r²SCAN run on Hf2SiGe [Pmmm, no. 47] finished: calculated energy gap = 0.00 eV
LDA run on RbIBr2 [R-3m, no. 166], -1.2% uniaxial strain along [0001] finished: calculated energy gap = 1.82 eV
B3LYP run on Li2HPS4 [P1] finished: calculated energy gap = 4.05 eV
WC run on ZrMo6P4 [P-6m2], on the lattice of ZrFe6P4 finished: calculated energy gap = 0.00 eV
PBE0-1/3+SOC run on lead cadmium sulfide Pb2CdS3 [I4/mmm, no. 139] finished: calculated energy gap = 1.75 eV
GGA-PBEsol run on HfZr3GeO10 [R3m, no. 160] finished: calculated energy gap = 2.33 eV
DD-r2SCANH run on Tl3WO3F3 [R3, no. 146], at 2 GPa finished: calculated energy gap = 5.08 eV
LAK run on thortveitite-type In2Si2O7, +1.6% uniaxial strain along [001] finished: calculated energy gap = 3.81 eV
HISS run on Lu2CCl2 [P-3m1, no. 164], on the lattice of Sc2CCl2 finished: calculated energy gap = 1.62 eV
B3LYP run on Sr2CdBi2 [Cmc21], on the lattice of Sr2MgBi2 finished: calculated energy gap = 0.82 eV
LDA (VWN) run on titanium vanadium silicide Ti2VSi3 [Amm2, no. 38], -0.5% biaxial strain in the (010) plane finished: calculated energy gap = 0.00 eV
HSE run on strontium cadmium fluoride SrCdF4 [I4_1/a, no. 88], on the lattice of SrZnF4 finished: calculated energy gap = 6.53 eV
MS2 run on Sr2OTe [P4/nmm, no. 129], at 4 GPa finished: calculated energy gap = 2.06 eV
r²SCAN run on intermetallic CoPt2Ni5 [I4/mmm, no. 139], -0.75% uniaxial strain along [001] finished: calculated energy gap = 0.00 eV
EV93 run on lead indium oxide Pb3In4O9 [R32, no. 155] finished: calculated energy gap = 2.23 eV
r2SCAN0 run on cesium rubidium platinum hydride CsRbPtH4 [I-4m2, no. 119], +2% uniaxial strain along [100], other dimensions held finished: calculated energy gap = 4.42 eV
HSE06+D3 run on CS2 [Cmce, no. 64] finished: calculated energy gap = 4.26 eV
HSE06+D3(BJ) run on AsTe2 [R-3m, no. 166] finished: calculated energy gap = 0.00 eV
HSE run on LuScB2O6 [R-3, no. 148] finished: calculated energy gap = 6.59 eV
v2-sregTM run on indium telluride In2Te3 [I4_1md, no. 109] finished: calculated energy gap = 1.41 eV; vs lab value: In2Te3 (α, F-43m): band gap = 1.1 eV (298 K)
B3LYP run on Cs2FeSe2O6 [R-3m, no. 166] finished: calculated energy gap = 3.81 eV
HSE run on barium strontium calcium sulfide BaSr2CaS4 [Cmmm, no. 65], -3% biaxial strain in the (001) plane finished: calculated energy gap = 3.09 eV
HSE run on lanthanum bismuth indium oxide LaBiIn2O6 [Pmn2_1, no. 31], +1% biaxial strain in the (010) plane finished: calculated energy gap = 4.06 eV
N12-SX run on CaNb2S6 [C2/m] finished: calculated energy gap = 1.80 eV